DFT results

* intermetallic Sr₂Ag₁₅Zn₂ (R3̄m): r2SCAN meta-GGA absorption of a small sphere in water (400 to 700 nm) 36 μm²/μm³, absorption of a small sphere in water (700 to 1350 nm) 1.8 μm²/μm³
* intermetallic LaMgNi₁₀ (Pmmm): r2SCAN meta-GGA volume 13.2 Å³/atom
* HgPSe₂S (P1̄): r2SCAN + spin-orbit coupling r2SCAN gap with the coupling 1.65 eV
* cobalt vanadium oxide CoV₃O₈ (Iba2): r2SCAN+U shifted to the HSE06 gap onset of direct absorption at 1 per μm 3.09 eV, theoretical onset above band gap 0.11 eV, onset of direct absorption at 10 per μm 3.92 eV, direct absorption at 589 nm 0.00 per μm, efficiency of an ideal solar cell 0.5 μm thick by direct absorption 3.6 %
* intermetallic Y₃RhAg₂ (P3̄m1): r2SCAN meta-GGA mean Bader basin volume (Y) 16.2 Å³, mean Bader basin volume (Rh) 30.9 Å³, mean Bader basin volume (Ag) 27.4 Å³
* tin rhenium fluoride SnReF₆ (Fm3̄m): r2SCAN meta-GGA volume 20.4 Å³/atom
* intermetallic Zr₂ZnGa₂ (C2/m): r2SCAN meta-GGA colour CIELAB (L*) 74, colour CIELAB (a*) 3, colour CIELAB (b*) 3, colour CIELAB (C*) 4
* calcium neptunium oxide Ca₂NpO₅ (C2/c): r2SCAN shifted to the HSE06 gap refractive index at long wavelengths 1.92, electronic permittivity 3.69, refractive index at 589 nm 1.96, birefringence at long wavelengths 0.109, birefringence at 589 nm 0.110, Abbe number 32
* ZnAlPSe (R3m): r2SCAN shifted to the HSE06 gap refractive index at 589 nm (across c) 2.71, refractive index at 589 nm (along c) 2.75
* molybdenum telluride MoTe₃ (P2₁/c): r2SCAN+rVV10 mean Bader charge (Mo) 0.67 e, mean Bader charge (Te) -0.22 e
* strontium lanthanum titanium oxide Sr₃LaTi₄O₁₂ (Amm2): r2SCAN+U mean Bader charge (Sr) 1.62 e, mean Bader charge (La) 2.16 e, mean Bader charge (Ti) 2.30 e, mean Bader charge (O) -1.35 e
* intermetallic Pd₃AuSn₆ (R3̄m): r2SCAN meta-GGA formation energy -0.33 eV/atom